Computed values

Task: estimate the r2SCAN-D4/SMD//B3LYP-D4 result for the aqueous oxidation of the Si-H bond of Si(OSiH3)(SiH3)2-H (a cluster model of silicon's native oxide) by H2O2 with F⁻ (3 extra explicit H2O, preassociated etchant at 1 mol/L, multistep oxidation) (remark: this method missed its lab check; the change with temperature is unreliable).
Answer: lg(k/s⁻¹) per bond from Eyring theory at 80 °C and c(preassociated etchant) = 1 mol/L 4.0

Q: What does PBE0-D3(BJ) on r2SCAN+rVV10 geometries give for one Xe atom in amorphous GeS2 (at one cell's bottleneck, centred 2.1 Å from the nearest atom of the undisturbed glass, closest contact Xe to S 3.35 Å) (remark: not checked against measurements; a learned potential made the glass; bonds of the glass change; the top is approximate, as no saddle converged)?
A: The energy barrier for permeation from the gas phase to the highest saddle point on the most favourable path through the glass is 0.74 eV and the activation energy for diffusion, from the most stable site to the top of the easiest path through the glass is 1.01 eV.